| Crystal | Symmetry | Theory | TDDFT reflectance at 58.4 nm [%] | TDDFT reflectance at 30.4 nm [%] | TDDFT absorption depth at 58.4 nm [nm] | TDDFT absorption depth at 30.4 nm [nm] |
|---|---|---|---|---|---|---|
| OsTc5N3 | R3m | r²SCAN | 32.1 | 0.48 | 4.2 | 21.4 |